Cu [Fm-3m], Ru-F pair (Ru on Cu's site and F on Cu's site), 108-site supercell, 2.26 Å apart, on lattice sites 2.53 Å apart, sharing 2 host neighbours / r²SCAN / change in the relaxation volume on pairing -0.4 Å³ / largest displacement of a host atom 0.12 Å / Bader charge of Ru -0.08 e / shortest Ru-Cu distance 2.54 Å / displacement of Ru off the lattice site 0.10 Å / Bader charge of F -0.74 e